Compound & Symmetry & System & Functional & Remark & Ir-rich equilibrium activation enthalpy of diffusion via V_Ir, with its most stable site as the zero of energy [eV] & Equilibrium activation energy for diffusion by the Ir vacancy mechanism, relative to its most stable site (O-rich limit) [eV] \\
\hline
IrO2 & P42/mnm & dissolved Cu, rich limits set by the pure elements or spontaneous vacancies, ignoring other compounds & RPBE on r2SCAN geometries & the same calculation in r2SCAN missed its lab check; a structure wasn't relaxed in its final electronic state; this route is in doubt & 6.16 & 4.34 \\